crystal  symmetry  theory  result
potassium sodium manganese oxide (K4NaMnO4)  #59  PBE+U  formation energy -1.56 eV per atom
Pb3Ti2SiO9  #123  revPBE  mean electron effective mass 0.66 electron masses